Computed values

(110)-oriented monoclinic Pb2SnTa4O13 surface (space group #8) | PBEsol | surface energy γ: 1.0 J/m²
rhombohedral La4NiOs7 (space group #166) | r²SCAN | magnetic moment: 0.0 μ_B/atom
monoclinic CsHgF4 (space group #15) | HSE06, on the structure from r²SCAN+rVV10, of the electrons alone, at long wavelengths | refractive index anisotropy (Δn): 0.147 | refraction index: 1.708
GeS2 (space group I-42d) | HSE06 | computed E_g (direct): 3.88 eV | crystal density: 3.07 g/cm3 | E_compound − E_competing phases: 29 meV per atom [experiment: GeS2 (orthorhombic, Fdd2): density = 2.94 g/cm³ (single crystal)]
triclinic Sr2ZrTi(BO3)4 (space group #2) | r²SCAN | formation energy per atom: -3.1 eV per atom
tetragonal MgGa2SiP4 (space group #121), temperature: 300 | Boltzmann equation in r²SCAN | r²SCAN-calculated mean κ_ph at 300 K: 29.9 W/mK | minimum principal component of κ_ph(300 K) from the BTE at the r²SCAN level: 27.34 W/mK | lattice thermal conductivity anisotropy ratio κ_max/κ_min at 300 K (BTE, r2SCAN): 1.14 | average frequency-normalised phonon linewidth at 300 K (Boltzmann transport, r2SCAN): 0.65 % | proportion of κ_L due to wave-like phonon tunnelling at 300 K (Boltzmann equation, r2SCAN): 0.47 %
trigonal Sc3ZrTc8 (space group #156) | r²SCAN | computed band gap E_g: 0.0 eV
Be2C (space group Fm-3m) | G0W0 from r²SCAN | computed difference between the direct and fundamental G0W0 band gaps without excitonic effects: 3.34 eV
VNiBe2 (space group Fm-3m) | PBEsol | crystal density: 5.49 g/cm3 | E_compound − E_competing phases: 190 meV per atom | electronic density of states at the Fermi level N(E_F): 0.87 per eV per atom
trigonal Tl2MgTe2 (space group #164) | r²SCAN+rVV10 | crystal density: 7.18 g/cm3 | E_compound − E_competing phases: 61 meV per atom | atomisation energy per atom: 2.86 eV per atom | electronic density of states at the Fermi level N(E_F): 0.07 per eV per atom
orthorhombic AgSrLaTe3 (space group #62), temperature: 300 | Boltzmann equation in PET-MAD, on a structure that the potential relaxed and DFT didn't | proportion of lattice thermal conductivity due to interband phonon tunnelling at 300 K (Boltzmann transport, machine-learned interatomic potential): 15.03 % | relative contribution of four-phonon processes to the scattering of heat-carrying modes at 300 K, from the Boltzmann transport equation with a machine-learned potential: 9.6 % | phonon mean-free-path at a normalised accumulated thermal conductivity of 0.5 at 300 K (Peierls–Boltzmann equation, ML interatomic potential): 13.8 nm | lattice thermal conductivity along the a axis at 300 K from the Boltzmann transport equation with a machine learning interatomic potential: 0.75 W/mK | MLIP-based phonon thermal conductivity in the b direction at 300 K from Boltzmann transport theory: 1.33 W/mK | κ_ph ∥ c (300 K, BTE, ML potential): 0.64 W/mK
BiInS2 (space group C2/m) | r²SCAN+rVV10 | crystal density: 6.26 g/cm3 | E_compound − E_competing phases: 15 meV per atom | atomisation energy per atom: 3.40 eV per atom | electronic density of states at the Fermi level N(E_F): 0.10 per eV per atom